First-principles data

## gaseous MgCp(NEt2)⁺, doublet, cation of: (cyclopentadienyl)(diethylamido)magnesium
ωB97X-D3(BJ) results
Hirshfeld charge on the Mg atom: 0.60 e
Hirshfeld charge on the cyclopentadienyl ligand: -0.08 e
Hirshfeld charge on the diethylamido ligand: 0.47 e
Hirshfeld spin population on the Mg atom: 0.03
Hirshfeld spin population on the cyclopentadienyl ligand: 0.01
Hirshfeld spin population on the diethylamido ligand: 0.96

## gaseous Mg(EtCp)F⁺, doublet, cation of: (ethylcyclopentadienyl)fluoromagnesium
ωB97X-D3(BJ) results
Hirshfeld charge on the Mg atom: 0.69 e
Hirshfeld charge on the ethylcyclopentadienyl ligand: 0.73 e
Hirshfeld charge on the F atom: -0.42 e
Hirshfeld spin population on the Mg atom: 0.04
Hirshfeld spin population on the ethylcyclopentadienyl ligand: 0.96
Hirshfeld spin population on the F atom: 0.00